First-principles data

HSE06 gives Ag3Co4Si4 (silver cobalt silicide) (space group I-43m, No. 217) a density of states N(E) averaged over approximately E_F ± 0.4 eV of 0.242 states/eV per atom. PBEsol predicts that intermetallic ScAu4 (space group C2/m, No. 12) has a density of states N(E) averaged over approximately E_F ± 0.4 eV of 0.261 states/eV per atom and a highest Γ-point phonon frequency of the simulation cell of 233.6 1/cm. PBEsol gives Ti3TaGe2 (titanium tantalum germanide) (space group P2/m, No. 10) a density of states N(E) averaged over approximately E_F ± 0.4 eV of 0.751 states/eV per atom and a highest Γ-point phonon frequency of the simulation cell of 321.1 1/cm. SOGGA gives Mo3RuCN (space group C2) a density of states N(E) averaged over approximately E_F ± 0.4 eV of 0.635 states/eV per atom. PBEsol gives NaLiCoSnO4 (space group P2/m, No. 10) a density of states N(E) averaged over approximately E_F ± 0.4 eV of 0.368 states/eV per atom, a spin polarization around the Fermi energy of -82.34 %, a Voigt–Reuss–Hill shear modulus of 49.77 GPa, a VRH Young's modulus of 128.3 GPa, a highest Γ-point phonon frequency of the simulation cell of 520.7 1/cm and a largest atomic spin magnetic moment of 2.526 μB. LDA gives Hf3Al4B2 (space group R32) a density of states N(E) averaged over approximately E_F ± 0.4 eV of 0.156 states/eV per atom. OFR2 predicts that CaCdCu4O6 (calcium cadmium copper oxide) (space group Pmm2, No. 25) (ε_biax = -3% in the (100) plane) has a density of states N(E) averaged over approximately E_F ± 0.4 eV of 0.289 states/eV per atom. PBEsol gives intermetallic Mg2RuGa3 (space group R-3m, No. 166) a density of states N(E) averaged over approximately E_F ± 0.4 eV of 0.398 states/eV per atom.